{"formula": "monoclinic ZrO2", "sg": "P21/c", "case": "carbon on the oxygen site (CO), charge +3, at a 3-fold site of O, C1 symmetry, local vibrational mode: the highest of 2", "xc": "r2SCAN", "share of the mode's kinetic energy (on the defect's C)": 0.60, "share of the mode's kinetic energy (on an O 1.38 Å from the defect's C)": 0.31, "share of the mode's kinetic energy (on an O 1.40 Å from the defect's C)": 0.07}
{"formula": "amorphous HfO2 with 6.7 OH per nm²", "case": "surface O atom (bonded to 2 H and Hf; donating 2 H bonds to O; 1.3 Å below the adsorbate-free surface's top heavy atom) beside reacted tBuCOOH (split into C5H9O2 (on Hf) and H (on O)), coverage 0.84 per nm²", "xc": "r²SCAN ΔSCF on r²SCAN+rVV10 geometries", "remark": "its lab check passed, but had no case like this; one small patch, and a learned potential made the glass; other products may be lower", "core-level O 1s binding energy (from the vacuum level of the adsorbate-free surface, calibrated to one measured line) [eV]": 538.31, "core-level O 1s binding-energy shift (relative to the substrate's own line) [eV]": 3.96, "initial-state part of the O 1s shift (relative to the substrate's own line) [eV]": 2.31, "final-state (screening) part of the O 1s shift (relative to the substrate's own line) [eV]": 1.65}
{"formula": "0.5 ML O(3-fold hollow)/Mo(110)-(2×1)", "case": "surface Mo atom (bonded to 2 O and 10 Mo, and to O of the adsorbate; 1.1 Å below the adsorbate-free surface's top heavy atom) beside intact adsorbed MeCHO, coverage 0.89 × 10¹⁴ cm⁻²", "xc": "RPBE ΔSCF on r²SCAN+rVV10 geometries", "core-level Mo 3d5/2 binding energy (from the Fermi level, calibrated to one measured line) [eV]": 228.36, "core-level Mo 3d5/2 binding-energy shift (relative to the substrate's own line) [eV]": 0.46}
{"formula": "amorphous In-Ga-Zn-O (In:Ga:Zn = 1:4:1)", "case": "In atom (bonded to 5 O; to 6 O without the defect; 3.66 Å from the defect) at interstitial H (charge -1; as H on metal; nearest metals Ga at 1.5 Å, Zn at 1.7 Å, Ga at 2.9 Å, Ga at 3.3 Å and Ga at 3.4 Å)", "xc": "LAK on r²SCAN geometries", "remark": "such values missed their lab check, which had only other elements; a learned potential made the glass; usually not the lowest form at this charge", "quadrupole coupling C_Q of ¹¹⁵In [MHz]": -100}
{"formula": "oxygen vacancy with incorporated hydrogen near the interface between amorphous Al2O3 and the amorphous In3GaZn2O8 beneath it", "case": "0.4 Å from interface 1 on the amorphous Al2O3 side", "xc": "TASK", "remark": "one site in one model; shallow levels aren't counted; the passivant doesn't stay bonded at the defect; includes a wider rearrangement of the stack; its depth differs with its charge", "stable charge across the gap of amorphous In3GaZn2O8 [e]": 3}
{"formula": "MeOH adsorbed on amorphous SiO2 with 4.1 F per nm²", "case": "0.69 intact molecules per nm²", "xc": "r²SCAN+rVV10", "remark": "one small patch, and a learned potential made the glass; the surface is metastable, as it has a lower form", "deformation energy of the surface [eV]": 0.12, "deformation energy of the adsorbate [eV]": 0.00, "interaction energy of the deformed adsorbate and surface [eV]": -0.60, "nonlocal dispersion term of the adsorption energy [eV]": -0.27, "zero-point energy change on adsorption [eV]": 0.07, "highest harmonic wavenumber of the adsorbate [cm-1]": 3775}
{"formula": "the reaction AlH(iPr-amd)* → AlH* + iPr-amd* on Al-terminated θ-CuAl2(001)", "case": "iPr-amd: N,N'-diisopropylacetamidinate", "xc": "harmonic transition-state theory on rev-vdW-DF2", "remark": "this method missed its lab check on barriers; the saddle has no imaginary mode on a rigid slab", "log10 of the forward rate constant in s⁻¹ (200 °C)": 1.6, "log10 of the forward rate constant in s⁻¹ (300 °C)": 3.7, "log10 of the forward rate constant in s⁻¹ (400 °C)": 5.1, "log10 of the backward rate constant in s⁻¹ (300 °C, per site at unit coverages)": 2.5}
{"formula": "Pt(CH2CHCH2)/Pt(111)", "xc": "RPBE//rev-vdW-DF2", "remark": "the same calculation in rev-vdW-DF2 missed its lab check", "formation energy (against Pt(s), CH4(g) and H2(g)) [eV]": 3.37}
{"formula": "reaction Co(CH2CHCH2)(CO)3(g) → Co(s) + 1/2 C2H4(g) + C2H2(g) + 3 CO(g) + 1/2 H2(g)", "xc": "ωB97M-V with measured sublimation enthalpies", "remark": "this method missed its lab check", "reaction enthalpy at 298 K [eV]": 2.12}
{"formula": "Ni(CH3N(CH2)CH2CH2N(CH3)CH3)Cl2* on Ni/Si-terminated NiSi(111)", "xc": "rev-vdW-DF2", "remark": "some starts fell apart, so it may be short-lived", "shortest bond from adsorbate Ni to surface Si [Å]": 2.21, "shortest bond from adsorbate Ni to surface Ni [Å]": 2.66, "shortest bond from adsorbate C to surface Si [Å]": 1.93, "shortest bond from adsorbate Cl to surface Ni [Å]": 2.29, "shortest bond from adsorbate Cl to surface Si [Å]": 2.19, "longest C-N bond length within the adsorbate [Å]": 1.50}
{"formula": "the gas-phase dissociative ionization e⁻ + CF3SO3H → SO2(OH)⁺ + CF3 + 2 e⁻", "case": "parent molecule: trifluoromethanesulfonic acid", "xc": "B2GP-PLYP-D3(BJ)//ωB97X-D3(BJ)", "remark": "not checked against measurements", "thermochemical threshold energy at 0 K [eV]": 12.30}
{"formula": "Si", "sg": "Fd-3m", "case": "recoiling Si atom, bonded to 4 Si, 144-atom cell at 0 K, kicked along [-1 0.19 0], 47° from pointing at a bonded neighbour, on a line that passes 1.5 Å from the Si atom 4.3 Å ahead", "xc": "r²SCAN molecular dynamics", "greatest kinetic energy of any other atom (after a recoil of 6.91 eV) [eV]": 1.1, "greatest kinetic energy of any other atom (after a recoil of 9.95 eV) [eV]": 2.5, "greatest kinetic energy of any other atom (after a recoil of 11.9 eV) [eV]": 1.4, "greatest kinetic energy of any other atom (after a recoil of 14.3 eV) [eV]": 1.9, "greatest kinetic energy of any other atom (after a recoil of 17.2 eV) [eV]": 2.8, "greatest kinetic energy of any other atom (after a recoil of 20.6 eV) [eV]": 3.3}
{"formula": "(100) face of bare copper", "case": "ordered monolayer of the phosphonic acid C8H19O3P (R-PO(OH)2 → RPO3* + H2, R = octyl), 2-molecule cell, 5.26 molecules/nm²", "xc": "rev-vdW-DF2", "remark": "not checked against measurements", "reaction energy per molecule (from the uncoated surface and the gas, negative if favourable) [eV]": -0.91, "reaction energy per area (from the uncoated surface and the gas, negative if favourable) [eV/nm²]": -4.8, "work function of the uncoated surface [eV]": 4.81}
{"formula": "gaseous Bi(NMe2)", "case": "name: (dimethylamido)bismuth", "xc": "B2GP-PLYP-D3(BJ)//ωB97X-D3(BJ)", "remark": "not checked against measurements; a ground state's spin is unsure; spin-contaminated", "adiabatic ionization energy [eV]": 6.94}
{"formula": "intermediate in the aqueous cleavage of the Ti-N bond of Ti(OH)3-NHTi(OH)3 (a cluster model of the oxidised surface of a nitride of Ti) by H2PO4⁻", "case": "3 further explicit waters, etchant at 1 mol/L, a path on which the metal first binds the new group; at this point: with the bond whole and a new group other than water on the metal", "xc": "B3LYP-D4/C-PCM", "Ti-N distance (bond to the leaving group) [Å]": 2.154}
{"formula": "gaseous GaBr3(py)", "case": "name: tribromo(pyridine)gallium", "xc": "ωB97X-D3(BJ)", "Ga-Br distance (center to ligand) [Å]": 2.298, "Ga-N distance [Å]": 2.041, "smallest Br-Ga-Br angle [degrees]": 114, "largest Br-Ga-Br angle [degrees]": 116, "smallest Br-Ga-N angle [degrees]": 102, "largest Br-Ga-N angle [degrees]": 104}
{"formula": "freestanding (110)-oriented rutile TiO2 (P42/mnm) film 6 cation layers thick", "case": "bare 2×1 slab", "xc": "one-shot HSE06 on r²SCAN+rVV10 orbitals and geometries", "remark": "not checked against measurements; the k-mesh can miss a band edge", "ionisation energy (mean of both faces) [eV]": 8.31}
{"formula": "adsorbate-free In0.5Ga0.5As(110)", "case": "etch step HCl(g) → Cl (on 1 Ga) + H (on 1 As) (HCl splitting its H-Cl bond, starting over Ga and As), simulation cell of 1.46 nm²", "xc": "HSE06-D3(BJ)//r²SCAN+rVV10", "remark": "its k-points omit Γ, so the gap may be too wide; the alloy is an ordered stand-in", "calculated gap of the thin slab with its surface states (before the step) [eV]": 1.97, "highest occupied level of the slab (before the step, relative to vacuum) [eV]": -5.53, "lowest unoccupied level of the slab (before the step, relative to vacuum) [eV]": -3.56, "calculated gap of the thin slab with its surface states (with the products adsorbed) [eV]": 1.99}
{"formula": "low-density non-crystalline InGaZnO4 (mass density 4.75 g/cm³)", "case": "O atom (bonded to 1 In, 1 Ga and 1 Zn at 1.84 to 2.09 Å), quenched structure 7, no defects", "xc": "r²SCAN with semicore states", "remark": "such values missed their lab check; a learned potential made the glass", "quadrupole coupling C_Q of ¹⁷O [MHz]": 4.84}
{"formula": "gaseous ReOF", "case": "name: fluorooxorhenium", "xc": "r²SCAN-D4//ωB97X-D3(BJ)", "remark": "not checked against measurements", "vertical ionization energy [eV]": 9.08, "adiabatic ionization energy [eV]": 9.03, "vertical electron affinity [eV]": 1.82, "adiabatic electron affinity [eV]": 2.07, "anion vertical detachment energy [eV]": 2.24}
{"formula": "NiAl", "sg": "Pm-3m", "case": "Zr_Al at the (112) APB, displacement vector 1/2[11-1]", "xc": "PBEsol on r²SCAN geometries", "remark": "not checked against measurements", "segregation energy (on the site nearest the fault plane, negative if bound) [eV]": -0.415}
{"formula": "amorphous Al2O3 with a surface OH density of 7.2 nm⁻²", "case": "Cl atom (bonded to Hf, and to Al of the surface) of intact adsorbed HfCl4, coverage 0.90 × 10¹⁴ cm⁻²", "xc": "PBEsol ΔSCF on r²SCAN+rVV10 geometries", "remark": "not checked against measurements; one small patch, and a learned potential made the glass; the surface is metastable, as it has a lower form; a bond of the surface opens", "core-level Cl 2p3/2 binding-energy shift (relative to Cl bonded to Hf in gaseous HfCl4) [eV]": -2.39}
{"formula": "H_i defect in amorphous In-Ga-Zn oxide, cation ratio In:Ga:Zn = 2:1:1", "case": "independent structural model 6 with 171 atoms", "xc": "HISS + transition-state theory with r²SCAN prefactors", "remark": "a learned potential made the glass; the activation energy is too high, to judge by measurements", "log10 of the defect's diffusivity in cm²/s (charge +1, at 100 °C)": -18.6, "log10 of the defect's diffusivity in cm²/s (charge +1, at 200 °C)": -14.8, "log10 of the defect's diffusivity in cm²/s (charge +1, at 300 °C)": -12.3, "log10 of the defect's diffusivity in cm²/s (charge +1, at 400 °C)": -10.6}
{"formula": "amorphous Ga-Zn oxide (Ga:Zn = 2:1)", "case": "Zn atom (neighbours O at 1.91, 1.92, 2.01 and 2.04 Å; nearest metal Zn at 2.73 Å; 3.79 Å from the defect) at interstitial H (charge +1; as a hydroxyl; nearest metals Ga at 2.4 Å, Ga at 2.5 Å, Zn at 2.8 Å, Zn at 2.9 Å and Zn at 3.3 Å)", "xc": "r²SCAN ΔSCF", "remark": "not checked against measurements; a learned potential made the glass; includes a lasting rearrangement of the glass; without the cell's charged background, about 0.2 eV higher per unit of positive charge", "core-level Zn 2p binding-energy shift (relative to its element's mean in the defect-free film) [eV]": -0.06}
{"formula": "Pca2₁ Hf0.5Zr0.5O2 with 3.12% Mg on cation sites, compensated by vacancies on 1.56% of O sites", "case": "epitaxial constraint: polar phase (111), biaxial strain 0%, orientation of lowest energy for this phase, 1 SQS, Zr16Hf15MgO63", "xc": "r²SCAN+rVV10", "effective coordination number of O": 3.4, "mean bond length of O [Å]": 2.135}
{"formula": "gas-phase dissociative electron attachment e⁻ + PdCpF → PdCp⁻ (rearranged) + F", "xc": "B2GP-PLYP-D3(BJ)//ωB97X-D3(BJ)", "remark": "not checked against measurements; a ground state's spin is unsure", "thermochemical threshold energy at 0 K [eV]": 2.19}
{"formula": "ScPdZn", "sg": "Cmcm", "case": "r2SCAN-optimized geometry with lattice parameters a < c < b", "xc": "PBEsol + Boltzmann transport with a constant mean free path", "remark": "not checked against measurements", "transverse orbital magnetoresistance Δρ/ρ (averaged over three axes, with field times mean free path at 100 T nm) [%]": 2.4, "transverse orbital magnetoresistance Δρ/ρ (averaged over three axes, with field times mean free path at 1000 T nm) [%]": 44, "longitudinal orbital magnetoresistance Δρ/ρ (averaged over three axes, with field times mean free path at 100 T nm) [%]": 1.1, "longitudinal orbital magnetoresistance Δρ/ρ (averaged over three axes, with field times mean free path at 1000 T nm) [%]": 20}
{"formula": "CH2CHCHCHO adsorbed on Rh(211)", "xc": "r²SCAN+rVV10//rev-vdW-DF2", "remark": "the same calculation in rev-vdW-DF2 missed its lab check; the slab's lower magnetic state isn't used", "formation energy (against CH4(g), H2O(g) and H2(g)) [eV]": 2.81}
{"formula": "Ti", "sg": "P63/mmc", "case": "S solute atom at an Ti lattice site near the I2 SF on (0001)", "xc": "RPBE on r²SCAN geometries", "remark": "not checked against measurements; the reference site may not be converged; a lower structure may be missing", "segregation energy (on the site nearest the fault plane, negative if bound) [eV]": -0.317}
{"formula": "bilayer α-In2Se3 (tetrahedral sides facing away from each other) sliding from AbBcA BaCcB to AbBcA CbAaC stacking", "case": "biaxial strain of -1%, stacking sequence read from the bottom up, capital letters denote anions", "xc": "r²SCAN+rVV10", "remark": "this method missed its lab check; a layer's own planes slip at some shifts, so it may keep its form only by symmetry", "width of a shear domain wall (Frenkel-Kontorova model) [nm]": 3.61}
{"formula": "SiO/Ru(0001)", "xc": "optB88-vdW//rev-vdW-DF2", "remark": "the same calculation in rev-vdW-DF2 missed its lab check", "adsorption energy (negative if bound) [eV]": -2.68, "formation energy (against H2O(g), SiH4(g) and H2(g)) [eV]": -1.45}
{"formula": "TiN(111) ending in a complete oxygen layer at the would-be nitrogen sites, with every third O atom bonded to H", "case": "reaction O-H* + HfCp2Me2 → O-Hf(C5H5)2Me* + CH4 (HfCp2Me2 = bis(cyclopentadienyl)dimethylhafnium), A = 0.93 nm² per cell", "xc": "r²SCAN+rVV10", "remark": "this method missed its lab check on barriers; a higher saddle may lie on the way", "activation barrier (from the adsorbed state) [eV]": 0.81, "transition-state energy (relative to the separated reactants) [eV]": -0.21}